DFT results

elementary step Al(CH3)ClF* → AlClF* + CH3* on RuAl(110) with mixed Al/Ru termination by optB88-vdW//rev-vdW-DF2 (remark: the same calculation in rev-vdW-DF2 missed its lab check) -> energy barrier for the surface reaction from the adsorbed initial state 0.27 eV, E_a,app (from the gas-phase reactant) -1.69 eV
the reaction HCHO* → HCO* + H* on Al-terminated D023-ZrAl3(110) by r2SCAN+rVV10//rev-vdW-DF2 (remark: the same calculation in rev-vdW-DF2 missed its lab check) -> energy barrier for the surface reaction from the adsorbed initial state 1.14 eV, E_a,app (from the gas-phase reactant) -0.81 eV
reaction Al(C2H5)2(Cp)* → Al(C2H5)(Cp)* + C2H5* on Al/Cu-terminated η2-CuAl(001) (axes b < c < a) by RPBE//rev-vdW-DF2 (remark: an adsorbate's ring lies on the surface, and has nearly left its metal; the reactant is unbound in this method, so this means little; the top lies below the separated reactants or products) -> energy barrier for the surface reaction from the adsorbed initial state -0.06 eV
dissociation of adsorbed H2O into OH* and H* on the Ru/Si-terminated (110) surface of CsCl-type RuSi at an O precoverage of 13.4 nm⁻², slab area 0.97 × 10⁻¹⁴ cm² per cell by RPBE//rev-vdW-DF2 (remark: the surface itself rearranges; the layer has a lower arrangement that the search missed; the layer rearranges into a higher form than its reference, and a lower one may exist; may include a further rebuilding of the surface) -> energy barrier for the surface reaction from the adsorbed initial state 1.16 eV